Task: estimate the r2SCAN+rVV10 result for an ordered In1.5Ga0.5O3(10-14) slab (#146) (remark: may be polar).
Answer: surface energy γ 1.7 J m⁻²

Q: What does DFT (r2SCAN) give for a MnPd12Bi3(102) slab (#123)?
A: The surface energy γ is 1.4 J m⁻².

Q: What does r2SCAN+U give for the (010) surface of LiNiPO4 (Cmcm)?
A: The surface energy γ is 0.9 J m⁻².

Q: What does DFT (r2SCAN) give for a W2OsB2(031) slab (#58)?
A: The surface energy γ is 2.7 J m⁻².

Q: What does DFT (r2SCAN) give for a Sc3CO2(110) slab (#15)?
A: The surface energy γ is 1.7 J m⁻².

Task: estimate the DFT (r2SCAN) result for a SrRh12B6(10-11) slab (#166).
Answer: surface energy γ 2.1 J m⁻²

Q: What does DFT-PBEsol give for an Ag3Au2Sn(013) slab (#70)?
A: The surface energy γ is 0.8 J m⁻².

Q: What does DFT (r2SCAN) give for the (110) surface of Mg6Ni16Ge7 (Fm-3m) (no spin)?
A: The surface energy γ is 1.6 J m⁻².

Q: What does DFT (r2SCAN) give for a CsScW2O8(0001) slab (#164)?
A: The surface energy γ is 0.2 J m⁻².

Task: estimate the r2SCAN+rVV10 result for the (110) surface of Y3NbO (Pm-3m).
Answer: surface energy γ 1.5 J m⁻²

Task: estimate the DFT (r2SCAN) result for a post-perovskite CaPtO3(010) slab.
Answer: surface energy γ 1.7 J m⁻²

Q: What does DFT (r2SCAN) give for a LuNi4As2(201) slab (#136) (nonmagnetic calculation)?
A: The surface energy γ is 1.5 J m⁻².

Q: What does DFT (r2SCAN) give for a LaCo2Ga9(30-31) slab (#191) (nonmagnetic calculation)?
A: The surface energy γ is 1.0 J m⁻².

Q: What does DFT (r2SCAN) give for a MoZn3(110) slab (#221)?
A: The surface energy γ is 2.3 J m⁻².

Q: What does DFT (r2SCAN) give for a LiSrTl4(100) slab (#63)?
A: The surface energy γ is 0.5 J m⁻².

Q: What does r2SCAN+rVV10 give for a CaGa2Te4(100) slab (#97)?
A: The surface energy γ is 0.3 J m⁻².

Task: estimate the DFT (r2SCAN) result for a CuCdAlTe3(010) slab (#8).
Answer: surface energy γ 0.3 J m⁻²

Task: estimate the r2SCAN+rVV10 result for a C15 RbBi2(331) slab.
Answer: surface energy γ 0.3 J m⁻²

Task: estimate the DFT (r2SCAN) result for a ScGaO3(0001) slab (#148).
Answer: surface energy γ 1.2 J m⁻²

Q: What does DFT (r2SCAN) give for a ZrMnSi2(110) slab (#71)?
A: The surface energy γ is 1.9 J m⁻².

Task: estimate the DFT (r2SCAN) result for a kagome-staircase nickel orthovanadate(111) slab.
Answer: surface energy γ 1.1 J m⁻²

Task: estimate the r2SCAN+rVV10 result for the (211) surface of HfPt8 (I4/mmm).
Answer: surface energy γ 2.5 J m⁻²

Q: What does DFT (r2SCAN) give for an Au2Cd3(02-21) slab (#164) (remark: perhaps lowered by a distortion)?
A: The surface energy γ is 0.7 J m⁻².

Q: What does DFT (r2SCAN) give for a Ni3PtAl4(001) slab (#123) (nonmagnetic calculation)?
A: The surface energy γ is 1.9 J m⁻².